DFT results

[r2SCAN+rVV10] CdZnTe2 [Cm], (010) surface, CdZnTe2-terminated, with CdZnTe2 beneath: surface relaxation Δz of the outer Zn atoms (relative to the slab center, outward positive) = -0.61 Å, surface relaxation Δz of the outer Cd atoms (relative to the slab center, outward positive) = -0.52 Å
[r2SCAN+rVV10] Cu2ZnGaTe4 [I-42m], (001) surface, terminated by a half layer of Cu, with 2 Te beneath: surface relaxation Δz of the outer Cu atoms (relative to the slab center, outward positive) = -2.81 Å
[r2SCAN+rVV10] BaPd2SnBi [P21/m], (010) surface, ending in BaPd2SnBi over BaPd2SnBi: surface relaxation Δz of the outer Ba atoms (relative to the slab center, outward positive) = -0.01 Å, surface relaxation Δz of the outer Sn atoms (relative to the slab center, outward positive) = 0.11 Å, surface relaxation Δz of the outer Bi atoms (relative to the slab center, outward positive) = 0.21 Å
[r2SCAN] BaLa4Cu4FeO13 [P4/m], (100) surface, terminated by a half layer of Ba, with CuO beneath: surface relaxation Δz of the outer Ba atoms (relative to the slab center, outward positive) = -0.27 Å
[r2SCAN+rVV10] EuAuSb [P63/mmc], (10-10) surface, terminated by Au (out of AuSb), with Sb (out of AuSb) and 2 Eu beneath: surface relaxation Δz of the outer Au atoms (relative to the slab center, outward positive) = -0.47 Å
[r2SCAN] Ca5P3F [P63/mcm], (10-10) surface, P-terminated, with Ca beneath: surface relaxation Δz of the outer P atoms (relative to the slab center, outward positive) = -0.05 Å
[r2SCAN] CaTi2F10 [C2], (10-2) surface, ending in F over F and CaTi2F6: surface relaxation Δz of the outer F atoms (relative to the slab center, outward positive) = -0.62 Å
[r2SCAN] YIrSn [Pnma], (210) surface, Ir-terminated, with Y beneath: surface relaxation Δz of the outer Ir atoms (relative to the slab center, outward positive) = -0.39 Å